According to B3LYP-D4/C-PCM with no outer waters, [Hf(C6H4NO2)(OH)5]²⁻(aq) (pentagonal bipyramidal, singlet, ligand bound by 1 carboxyl O and 1 ring N; ligand, in any protonation state: picolinate) has a Hf–O_carboxyl bond distance of 2.318 angstrom, a d(Hf–N_ring) of 2.545 angstrom, a min. bond length (Hf-OH) of 2.098 angstrom and a Hf–OH bond length (max) of 2.138 angstrom.